Computed values

TaZr3C4 (Pm-3m), on the lattice of TaTi3C4 by HSE03 → electronic DOS in a window of about ±0.2 eV centered on the Fermi energy 0.175 states/eV per atom
orthorhombic Y$_{2}$AlSi$_{2}$ (Immm) by HSE12s → electronic DOS in a window of about ±0.2 eV centered on the Fermi energy 0.405 states/eV per atom